[PBE0-D3(BJ)/SMD//B3LYP-D4] aqueous cleavage of the Ti-N bond of Ti(NH2)3-NHTi(NH2)3 (a cluster model of a nitrogen-rich nitride of Ti) by HCl, microsolvated by 3 additional H2O, c(preassociated etchant) = 1 mol/L, direct path without an adduct (remark: this method missed its lab check; the change with temperature is unreliable; the metal has fewer neighbors than in many solids, so may react far more easily than its film; the metal may hold too few waters; ωB97M-V's barriers on metals are below measured ones; forms with a further bridge, which can be much lower, were left out): log₁₀(k_TST/s⁻¹) per bond (80 °C, [preassociated etchant] = 1 M) = 2.8
[r2SCAN-D4/SMD//B3LYP-D4] wet chemical oxidation of the Si-Ge bond in SiGe (cluster model Si(GeH3)(OH)F-GeH3) by HO2⁻ in water, 3 extra explicit H2O, [etchant] = 1 M, multistep oxidation pathway (remark: this method missed its lab check; the change with temperature is unreliable; ωB97M-V's barriers for Ge and SiGe are far above those from measured etch rates): log10 of the Eyring rate constant per bond (s⁻¹) at 80 °C and 1 M etchant = 6.7
[ωB97M-V/C-PCM//B3LYP-D4] Zr–O bond cleavage in Zr(OH)2F-OZr(OH)3 (a cluster model of ZrO2) by HF together with H3O⁺ in aqueous solution, with 3 extra waters treated explicitly, 1 mol L⁻¹ preassembled etchant, metal first coordinates the incoming group (remark: this method missed its lab check; the change with temperature is unreliable; the metal has fewer neighbors than in many solids, so may react far more easily than its film; the metal may hold too few waters; ωB97M-V's barriers on metals are below measured ones; forms with a further bridge, which can be much lower, were left out): log₁₀(k_TST/s⁻¹) per bond (80 °C, [preassociated etchant] = 1 M) = 5.8
[ωB97M-V/C-PCM//B3LYP-D4] aqueous cleavage of the Ge-Ge bond of Ge(OGeH3)2(GeH3)-GeH3 (a cluster model of germanium under its native oxide) by OH⁻, microsolvated by 3 extra waters, 1 mol/L etchant, associative route (remark: this method missed its lab check; the change with temperature is unreliable; ωB97M-V's barriers for Ge and SiGe are far above those from measured etch rates): log10 of the Eyring rate constant per bond (s⁻¹) at 80 °C and 1 M etchant = 1.7
[r2SCAN-D4/SMD//B3LYP-D4] wet-etch step in which HF in water breaks the In-As bond of the InAs cluster model In(OH)2(H2O)-AsH2, 4 additional explicit water molecules, 1 M etchant, pathway in which the metal first binds the incoming group (remark: this method missed its lab check; the change with temperature is unreliable; the metal has fewer neighbors than in many solids, so may react far more easily than its film; the metal may hold too few waters; ωB97M-V's barriers on metals are below measured ones): log10 of the Eyring rate constant per bond (s⁻¹) at 80 °C and 1 M etchant = -0.2
[ωB97M-V/C-PCM//B3LYP-D4] SiH2(OH)-SnH3 + H2O2 reaction in water (Si–Sn bond oxidation, cluster model of SiGeSn), 3 extra explicit H2O, [etchant] = 1 M, multistep oxidation pathway (remark: this method missed its lab check): log10 of the Eyring rate constant per bond (s⁻¹) at 25 °C and 1 M etchant = -2.1
[ωB97M-V/C-PCM//B3LYP-D4] water-induced Si–Br bond scission in the Si(SiH3)3–Br cluster model of post-halogen-etch Si in aqueous media, no explicit water beyond the model, etchant concentration 1 mol·L⁻¹, direct mechanism, no adduct formed (remark: this method missed its lab check; the change with temperature is unreliable; rough, as its top isn't a saddle): log₁₀(k_TST/s⁻¹) per bond (pure H₂O, 80 °C) = -1.7, log₁₀(k_TST/s⁻¹) per bond (pure H₂O, 160 °C) = 0.3
[PBE0-D3(BJ)/SMD//B3LYP-D4] Si–O bond cleavage in Si(OH)3-OH by H2O in the aqueous phase, associative reaction in pure water with 6 more waters included explicitly (remark: this method missed its lab check; the change with temperature is unreliable): log₁₀(k_TST/s⁻¹) per bond (pure H₂O, 80 °C) = 0.7, log₁₀(k_TST/s⁻¹) per bond (pure H₂O, 160 °C) = 1.0
[LC-ωPBE-D3(BJ)/SMD//B3LYP-D4] wet-etch step in which HBr in water breaks the Ga-As bond of the GaAs cluster model GaCl2(H2O)-AsH2, with 3 extra waters treated explicitly, 1 mol L⁻¹ preassembled etchant, metal first coordinates the incoming group (remark: this method missed its lab check; the change with temperature is unreliable; the metal has fewer neighbors than in many solids, so may react far more easily than its film; the metal may hold too few waters; ωB97M-V's barriers on metals are below measured ones): log₁₀(k_TST/s⁻¹) per bond (80 °C, [preassociated etchant] = 1 M) = 5.9
[PBE0-D3(BJ)/SMD//B3LYP-D4] Si–N scission by OH⁻(aq) at SiF2-NH in cyclo-SiF2NH(SiH2NH) (Si3N4 cluster model), microsolvated by 3 extra waters, 1 mol/L etchant, associative route (remark: this method missed its lab check; the change with temperature is unreliable; ωB97M-V's Si-N barriers are far below those from measured etch rates): log10 of the Eyring rate constant per bond (s⁻¹) at 80 °C and 1 M etchant = 5.6
[PBE0-D3(BJ)/SMD//B3LYP-D4] the aqueous oxidation of the Si-H bond of Si(OSiH3)(SiH3)2-H (a cluster model of silicon's native oxide) by H2O2 with F⁻, 3 further explicit waters, etchant at 1 mol/L, its parts already together, multistep oxidation (remark: this method missed its lab check; the change with temperature is unreliable): log₁₀(k_TST/s⁻¹) per bond (80 °C, [preassociated etchant] = 1 M) = -0.9
[PBE0-D3(BJ)/SMD//B3LYP-D4] reaction of H3O⁺(aq) with the GaN model cluster Ga(OH)F(H2O)-NHGa(OH)2(H2O) that hydrolyzes the Ga–N bond, explicit solvation by 3 extra waters, 1 molar etchant, hydrolytic mechanism (remark: this method missed its lab check; the change with temperature is unreliable; the metal has fewer neighbors than in many solids, so may react far more easily than its film; the metal may hold too few waters; ωB97M-V's barriers on metals are below measured ones; forms with a further bridge, which can be much lower, were left out): log10 of the Eyring rate constant per bond (s⁻¹) at 80 °C and 1 M etchant = 4.0, log10 of the Eyring rate constant per bond (s⁻¹) at 160 °C and 1 M etchant = 3.8
[LC-ωPBE-D3(BJ)/SMD//B3LYP-D4] the aqueous cleavage of the Ge-Si bond of Ge(SiH3)(OH)2-SiH3 (a cluster model of SiGe) by water, no further explicit waters, etchant at 1 mol/L, direct path with no adduct (remark: this method missed its lab check; the change with temperature is unreliable; ωB97M-V's barriers for Ge and SiGe are far above those from measured etch rates): log₁₀(k_TST/s⁻¹) per bond (pure H₂O, 80 °C) = -16.7, log₁₀(k_TST/s⁻¹) per bond (pure H₂O, 160 °C) = -12.1
[ωB97M-V/C-PCM//B3LYP-D4] the aqueous cleavage of the Si-N bond of Si(NH2)3-NH2 (a cluster model of silicon nitride) by H3PO4, 1 further explicit water, etchant at 1 mol/L, associative path (remark: this method missed its lab check; the change with temperature is unreliable; ωB97M-V's Si-N barriers are far below those from measured etch rates): log10 of the Eyring rate constant per bond (s⁻¹) at 80 °C and 1 M etchant = 9.1, log10 of the Eyring rate constant per bond (s⁻¹) at 160 °C and 1 M etchant = 8.0
[r2SCAN-D4/SMD//B3LYP-D4] W–O bond cleavage in WO2(OH)-OWO2OH (a cluster model of WO3) by HF together with H3O⁺ in aqueous solution, with 3 extra waters treated explicitly, 1 mol L⁻¹ preassembled etchant, metal first coordinates the incoming group (remark: this method missed its lab check; rough, as its top isn't a saddle; the metal has fewer neighbors than in many solids, so may react far more easily than its film; the metal may hold too few waters; ωB97M-V's barriers on metals are below measured ones; forms with a further bridge, which can be much lower, were left out): log₁₀(k_TST/s⁻¹) per bond (25 °C, [preassociated etchant] = 1 M) = 3.9
[LC-ωPBE-D3(BJ)/SMD//B3LYP-D4] Si-Si bond oxidation by H2O2 in water (silicon cluster model Si(OH)3-SiH2F), 3 extra explicit H2O, [etchant] = 1 M, multistep oxidation pathway (remark: this method missed its lab check; the change with temperature is unreliable): log10 of the Eyring rate constant per bond (s⁻¹) at 80 °C and 1 M etchant = -0.7
[r2SCAN-D4/SMD//B3LYP-D4] attack of aqueous F⁻, accompanied by NH4⁺, on SiCN (modeled by the Si(CH2SiH3)(OH)2-NHSiH3 cluster) with rupture of the Si–N bond, 3 additional explicit water molecules, 1 M preassociated etchant, associative pathway (remark: this method missed its lab check; the change with temperature is unreliable; ωB97M-V's Si-N barriers are far below those from measured etch rates): log₁₀(k_TST/s⁻¹) per bond (80 °C, [preassociated etchant] = 1 M) = 4.0
[PBE0-D3(BJ)/SMD//B3LYP-D4] the aqueous cleavage of the Ge-Ge bond of Ge(GeH3)3-GeH3 (a cluster model of germanium) by NH2O⁻, 3 further explicit waters, etchant at 1 mol/L, direct path with no adduct (remark: this method missed its lab check; the change with temperature is unreliable; ωB97M-V's barriers for Ge and SiGe are far above those from measured etch rates): log10 of the Eyring rate constant per bond (s⁻¹) at 80 °C and 1 M etchant = -8.5
[PBE0-D3(BJ)/SMD//B3LYP-D4] wet-etch step in which HF in water breaks the Ta-O bond of the Ta2O5 cluster model TaO(OH)2-OTaO(OH)2, 1 further explicit water, etchant at 1 M, pathway in which the metal is attacked first by the new group (remark: this method missed its lab check; the change with temperature is unreliable; the metal has fewer neighbors than in many solids, so may react far more easily than its film; the metal may hold too few waters; ωB97M-V's barriers on metals are below measured ones; forms with a further bridge, which can be much lower, were left out): log10 of the Eyring rate constant per bond (s⁻¹) at 80 °C and 1 M etchant = 5.0
[ωB97M-V/C-PCM//B3LYP-D4] Si–O bond cleavage by HF in the low-k organosilicate cluster model Si(CH3)(OH)2-OSiH3 in aqueous solution, microsolvated by 4 extra waters, 1 mol/L etchant, associative route (remark: this method missed its lab check; the change with temperature is unreliable): log10 of the Eyring rate constant per bond (s⁻¹) at 80 °C and 1 M etchant = 0.7
[ωB97M-V/C-PCM//B3LYP-D4] H2PO4⁻-induced cleavage of the Sn-O bond in the Sn(CH3)(OH)2-OSn(OH)2CH3 cluster model of a tin-oxo resist, in aqueous solution, 3 additional explicit water molecules, 1 M etchant, pathway in which the metal first binds the incoming group (remark: this method missed its lab check; the change with temperature is unreliable; rough, as its top isn't a saddle; the metal has fewer neighbors than in many solids, so may react far more easily than its film; the metal may hold too few waters; ωB97M-V's barriers on metals are below measured ones; forms with a further bridge, which can be much lower, were left out): log10 of the Eyring rate constant per bond (s⁻¹) at 80 °C and 1 M etchant = 10.2, log10 of the Eyring rate constant per bond (s⁻¹) at 160 °C and 1 M etchant = 10.7
[ωB97M-V/C-PCM//B3LYP-D4] aqueous cleavage of the Sn-O bond of Sn(CH3)(OH)2-OSn(OH)2CH3 (a cluster model of a tin-oxo resist) by acetic acid, 3 additional explicit water molecules, 1 M etchant, pathway in which the metal first binds the incoming group (remark: this method missed its lab check; the change with temperature is unreliable; rough, as its top isn't a saddle; the metal has fewer neighbors than in many solids, so may react far more easily than its film; the metal may hold too few waters; ωB97M-V's barriers on metals are below measured ones; forms with a further bridge, which can be much lower, were left out): log10 of the Eyring rate constant per bond (s⁻¹) at 80 °C and 1 M etchant = 7.0
[r2SCAN-D4/SMD//B3LYP-D4] silicon nitride wet-etch step in which H2O cleaves the Si-N bond of the model cluster Si(NH2)3-NH2 in aqueous solution, associative reaction in pure water with 4 more waters included explicitly (remark: this method missed its lab check; the change with temperature is unreliable; ωB97M-V's Si-N barriers are far below those from measured etch rates): log₁₀(k_TST/s⁻¹) per bond (pure H₂O, 80 °C) = 2.2, log₁₀(k_TST/s⁻¹) per bond (pure H₂O, 160 °C) = 2.5
[ωB97M-V/C-PCM//B3LYP-D4] aqueous cleavage of the In-O bond of In(OH)2(H2O)-OSn(OH)3 (a cluster model of an oxide of In, Ga, Zn or Sn, such as IGZO or ITO) by H2O2 (keeping its O-O bond), 3 additional explicit water molecules, 1 M etchant, pathway in which the metal first binds the incoming group (remark: this method missed its lab check; the metal has fewer neighbors than in many solids, so may react far more easily than its film; the metal may hold too few waters; ωB97M-V's barriers on metals are below measured ones; forms with a further bridge, which can be much lower, were left out): log10 of the Eyring rate constant per bond (s⁻¹) at 25 °C and 1 M etchant = 4.1
[LC-ωPBE-D3(BJ)/SMD//B3LYP-D4] aqueous cleavage of the Si-Si bond of SiH(OH)-SiH2 in the ring SiH(OH)(SiH2)5 (a cluster model of amorphous silicon) by F⁻, microsolvated by 3 extra waters, 1 mol/L etchant, associative route (remark: this method missed its lab check; the change with temperature is unreliable; rough, as its top isn't a saddle): log10 of the Eyring rate constant per bond (s⁻¹) at 80 °C and 1 M etchant = 0.3
[r2SCAN-D4/SMD//B3LYP-D4] the aqueous oxidation of the Si-Si bond of SiF3-SiH2F (a cluster model of silicon) by H2O2, 3 further explicit waters, etchant at 1 mol/L, multistep oxidation (remark: this method missed its lab check; the change with temperature is unreliable): log10 of the Eyring rate constant per bond (s⁻¹) at 80 °C and 1 M etchant = 8.9
[LC-ωPBE-D3(BJ)/SMD//B3LYP-D4] HF-induced Si–Si bond breaking in the water-solvated silicon model cluster SiH3-SiH3, no explicit water beyond the model, etchant concentration 1 mol·L⁻¹, direct mechanism, no adduct formed (remark: this method missed its lab check; the change with temperature is unreliable): log10 of the Eyring rate constant per bond (s⁻¹) at 80 °C and 1 M etchant = -16.0
[PBE0-D3(BJ)/SMD//B3LYP-D4] Si–N bond-breaking reaction between HF and SiF3-N(SiH3)2 (silicon nitride in the cluster approximation) under aqueous conditions, microsolvated by 2 extra waters, 1 mol/L etchant, associative route (remark: this method missed its lab check; the change with temperature is unreliable; ωB97M-V's Si-N barriers are far below those from measured etch rates): log10 of the Eyring rate constant per bond (s⁻¹) at 80 °C and 1 M etchant = 6.0
[ωB97M-V/C-PCM//B3LYP-D4] the aqueous cleavage of the Ge-Si bond of GeH2F-SiH3 (a cluster model of SiGe) by HF, 3 further explicit waters, etchant at 1 mol/L, direct path with no adduct (remark: this method missed its lab check; the change with temperature is unreliable; ωB97M-V's barriers for Ge and SiGe are far above those from measured etch rates): log10 of the Eyring rate constant per bond (s⁻¹) at 80 °C and 1 M etchant = -14.2
[r2SCAN-D4/SMD//B3LYP-D4] the aqueous cleavage of the Si-H bond of SiH(CH3)2-H (a cluster model of hydrogen-rich SiC or SiCO) by HF2⁻, 3 further explicit waters, etchant at 1 mol/L, direct path with no adduct (remark: this method missed its lab check; the change with temperature is unreliable): log10 of the Eyring rate constant per bond (s⁻¹) at 80 °C and 1 M etchant = 0.6
[ωB97M-V/C-PCM//B3LYP-D4] the aqueous cleavage of the Ti-N bond of TiF3-NH2 (a cluster model of the oxidised surface of a nitride of Ti) by HF, 3 further explicit waters, etchant at 1 mol/L, a path on which the metal first binds the new group (remark: this method missed its lab check; the change with temperature is unreliable; the metal has fewer neighbors than in many solids, so may react far more easily than its film; the metal may hold too few waters; ωB97M-V's barriers on metals are below measured ones): log10 of the Eyring rate constant per bond (s⁻¹) at 80 °C and 1 M etchant = 3.3
[LC-ωPBE-D3(BJ)/SMD//B3LYP-D4] the aqueous cleavage of the Ge-O bond of Ge(OH)3-OSiH3 (a cluster model of SiGe's oxide) by OH⁻, 2 further explicit waters, etchant at 1 mol/L, associative path (remark: this method missed its lab check; the change with temperature is unreliable): log10 of the Eyring rate constant per bond (s⁻¹) at 80 °C and 1 M etchant = 6.9